When the gas-phase reaction AlH2(dmap) → AlH2(CH3NCH2CH(CH3)O) + CH3 (dmap: 1-dimethylamino-2-propoxide) is calculated with a collision-limit estimate on CCSD(T)//PBE0-D3(BJ) with Lindemann falloff (remark: not checked against measurements), the lg(k_upper / s⁻¹) at 300 °C, 100 Pa of N2 is -10.4.
We ran PBEsol (partly with r²SCAN force constants) + T-matrix and Boltzmann transport on the Be_In defect in IGZO (R3m) (ordered model, charge -1, Be relaxed off the site, no free-carrier scattering, averaged over directions) (remark: the same calculation in r2SCAN missed its lab check on dopants that give free carriers; the defect's scattering is probably a little low; the real, disordered material conducts heat much less well) and found that its lattice heat conductivity for 1 × 10¹⁷ defects per cubic centimetre at 300 K is 23.2 W/m·K, its lattice thermal conductivity at 300 K for a defect concentration of 1 × 10¹⁸ cm⁻³ is 23.2 W/m·K, its 300 K lattice thermal conductivity at a defect density of 1E19 cm-3 is 22.6 W/m·K, its κ_latt(300 K) at a defect concentration of 1×10²⁰ cm⁻³ is 19.0 W/m·K and its κ_L at 300 K with 1 × 10²¹ defects/cm³ is 10.9 W/m·K.
We ran optB88-vdW//rev-vdW-DF2 on cyclo-C(CH2CH3)CH2CH2CH2CH2CH_ads at the Mo(111) surface (remark: the same calculation in rev-vdW-DF2 missed its lab check) and found that its E_ads (negative if bound) is -1.41 eV and its formation energy ΔE_f with respect to gaseous CH4 and H2 is 4.91 eV.
We ran RPBE-D3//r²SCAN+rVV10 on trisilylamine adsorbed on bare Cu2O(111) (coverage 0.81 per nm², intact) (remark: not checked against measurements; partly dissociated, with a bond stretched by over 18%; the surface is metastable, as it has a lower form; at best metastable, as a reacted form is lower in r2SCAN+rVV10) and found that its adsorption energy E_ads (negative = exothermic) is -1.80 eV.
We ran ωB97M-V//r²SCAN+rVV10 on AlMe2Cl adsorbed on fluorinated bixbyite In2O3(111), with 10.1 F per nm² (coverage 0.56 per nm², intact) (remark: not checked against measurements; one of several forms of this termination; a bond of the surface opens) and found that its binding energy relative to ½ (Me2AlCl)2 in the gas phase (negative = more stable than the free molecule) is -1.83 eV.
We ran GGA-PBEsol on wurtzite-structure GaN containing 16.7 at.% magnesium and 16.7 at.% silicon relative to total cations ((0001) film at +2% biaxial strain, one quasi-random Ga32Mg8Si8N48 cell) (remark: not checked against measurements) and found that its a-axis lattice parameter is 3.235 Å and its c-axis lattice parameter is 5.080 Å.
When the pre-reactive complex of VOCl3 and BH3 in their gas-phase addition to form VH(BH2O)Cl3 (singlet) is calculated with PW6B95-D3(BJ)//ωB97X-D3(BJ) (remark: not checked against measurements), the ΔH_298 with respect to the isolated reactants is -66.9 kJ mol⁻¹.
We ran r²SCAN+rVV10 on GaN, layered hexagonal, buckling suppressed by constraint, cation-site dopants Ca (4.17%) and Ti (4.17%) (stress-free, one quasi-random Ga44Ca2Ti2N48 cell) and found that its N effective coordination number is 3.6 and its d_mean(N), bond length is 1.957 Å.
When N_O in amorphous In-Zn oxide (In:Zn = 1:2) (at an O site originally bonded to Zn at 1.88 Å, In at 2.03 Å, In at 2.05 Å) is calculated with r²SCAN (remark: a learned potential made the glass; not checked against measurements, and a related check on crystals missed; a single hole may be bound too weakly; one site in one model), the transition level ε(1+/0) measured down from the CBM is 0.75 eV, the transition level ε(0/1−) measured down from the CBM is 0.45 eV, the transition level ε(1+/0) measured from the VBM is 0.17 eV and the transition level ε(0/1−) measured from the VBM is 0.46 eV.
When H2O adsorbed on a full inhibitor layer of ethanol (bound by EtOH + OH* → C2H5O* + H2O; 3.4 per nm²) on a-SiO2 (4.1 OH/nm²) (1.45 nm² cell) is calculated with ωB97M-V//r²SCAN+rVV10 (remark: r2SCAN+rVV10 missed its lab check on layers' densities and losses; one patch of a glass that a learned potential made; the slab has a lower form), the energy change on adsorption of the intact molecule (negative if bound) is -0.55 eV.
When an ordered alloy with C on 1 of 32 Si sites in Si (Fd-3m) (neutral Si31C cell of symmetry I-43m, in shear on (111) along [11-2], other stresses relaxed) is calculated with r²SCAN, the bond length d of the most stretched Si–Si pair at a shear strain of 38.5% is 2.513 Å and the bond length d of the most stretched Si–Si pair at a shear strain of 42% is 2.520 Å.
We ran r²SCAN+rVV10 on (001)-oriented polar orthorhombic Hf0.5Zr0.5O2 (space group Pca2_1) between short-circuited titanium-terminated TiN(111) electrodes (8 cation planes thick, ordered alloy, rock-salt TiN strained to fit the film, abrupt single-domain model, polarization counted from cubic fluorite, with 1/2 O removed for each outermost cation at its top interface, polarized toward the top interface, planes counted from the interface that the polarization points away from) (remark: not checked against measurements; the film became distorted at an interface) and found that its out-of-plane component of the cation–anion relative polar displacement for cation layer 2 is 0.26 Å, its out-of-plane component of the cation–anion relative polar displacement for cation layer 3 is 0.27 Å, its out-of-plane component of the cation–anion relative polar displacement for cation layer 4 is 0.27 Å, its out-of-plane component of the cation–anion relative polar displacement for cation layer 5 is 0.27 Å, its out-of-plane component of the cation–anion relative polar displacement for cation layer 6 is 0.27 Å and its out-of-plane component of the cation–anion relative polar displacement for cation layer 7 is 0.18 Å.
We ran transition-state theory on rev-vdW-DF2//r²SCAN+rVV10 on the reaction Ru(chd)(CO)3 → C9H7O3Ru* + H* (by C-H scission, on the surface's metal atoms; Ru(chd)(CO)3 = tricarbonyl(1,3-cyclohexadiene)ruthenium) at a full inhibitor layer of butanethiol (bound by BuSH → C4H9S* + ½ H2; 5.6 per nm²), less one molecule per cell, on clean (100)-oriented TiN surface (1.78 nm² cell, gas at 10 Pa) (remark: not checked against measurements; from a constrained structure, not a true saddle; the final products' energy is unknown; the reference layer relaxed to a lower form; with estimated vibrations) and found that its log10 of net reaction events per site per second at 150 °C, disregarding competing reactions is -34.8, its log10 of net reaction events per site per second at 250 °C, disregarding competing reactions is -28.6 and its log10 of net reaction events per site per second at 350 °C, disregarding competing reactions is -24.2.
When adsorbed CH3CH2CH on Sc–Si-terminated ScSi(010) (lattice constants ordered c < a < b) is calculated with optB88-vdW//rev-vdW-DF2 (remark: the same calculation in rev-vdW-DF2 missed its lab check), the formation energy ΔE_f with respect to gaseous CH4 and H2 is 2.31 eV.
We ran RPBE//rev-vdW-DF2 on the reaction CCHCHCCHC* → CHCCHCHC* + C* on Rh(111) precovered with 6.0 O per nm² (1.01 nm² cell) (remark: not checked against measurements) and found that its ΔE of reaction with adsorbates at infinite separation is 0.60 eV.
We ran PBE0-D3(BJ)//ωB97X-D3(BJ) on the gas-phase oxidative addition Rh(C2H4)(acac) + SiH4 → RhH(C2H4)(SiH3)(acac) (acac: acetylacetonate) (remark: the same calculation in ωB97M-V missed its lab check on transition metals' reaction enthalpies; the bond is only partly broken in the product) and found that its enthalpy change from reactants to products at 298 K is -157.9 kJ mol⁻¹.